We ran GGA-PBE on PdAsP (Cc) and found that its hole effective mass (harmonic mean over directions) is 0.579 mₑ.